Computed values

* P at the Σ9 (221)[1-10] symmetric tilt grain boundary in bcc Mo, most stable interstitial site, one solute atom per 0.89 nm²: DFT (r2SCAN) (remark: this method missed its lab check) solute segregation energy, referenced to a substitutional site in bulk Mo (negative values favour segregation) -2.26 eV
* W at the Mo(110)/β-Si3N4(0001) coincidence interface, most compressed Mo site substituted (one solute per 1.05 nm²), 15:2 commensurate cells, misorientation 19.5°, Si3N4 strains 3.6% and 1.5%: DFT (r2SCAN) (remark: not checked against measurements; an idealized interface, with no sites tried inside the Si3N4) solute segregation energy, referenced to a substitutional site in bulk Mo (negative values favour segregation) 0.11 eV